Simulation summary

compound & symmetry & theory & result \\
\hline
orthorhombic Ca2IrSi & Amm2 & DFT-r2SCAN & Ir 5d orbital occupancy per atom 8.5; centre of gravity of the occupied Ir 5d states with respect to the Fermi energy -2.55 eV; Si 3p orbital occupancy per atom 3.5; centre of gravity of the occupied Si 3p states with respect to the Fermi energy -2.93 eV \\
tetragonal ScMnRu2C & P4/mmm & DFT-r2SCAN & C 2p orbital occupancy per atom 3.3; centre of gravity of the occupied C 2p states with respect to the Fermi energy -5.28 eV \\